Computed values

- wurtzite AlN (space group P63mc), Ag on Al's site, charge 0, spin 1, about C1 symmetry, nucleus: Al with 4 N at 1.88 to 1.90 Å, 4.6 Å from the atom with the most spin: r2SCAN on HSE06 geometries (remark: the isotropic part lacks core polarization) isotropic ²⁷Al hyperfine coupling a -8.09 MHz, axial ²⁷Al hyperfine coupling b (A∥ = a + 2b) 0.29 MHz
- alpha-Al2O3 (space group R-3c), N on O's site next to Y on Al's site, charge 0, spin 1/2, about C1 symmetry, nucleus: Al with 5 O at 1.83 to 1.99 Å and 1 N at 1.92 Å, 1.92 Å from the atom with the most spin: HSE06 hybrid DFT (remark: the isotropic part lacks core polarization) isotropic ²⁷Al hyperfine coupling a -25.9 MHz, axial ²⁷Al hyperfine coupling b (A∥ = a + 2b) 1.36 MHz